Simulation summary

DFT (LDA) gives PbCd4Te2Se3 (space group Cm) (remark: doubtful: the cell and its end members may not have kept one structure) an energy of mixing from PbCd4Te5 and PbCd4Se5 in the Imm2 structure of -7.44 meV/atom.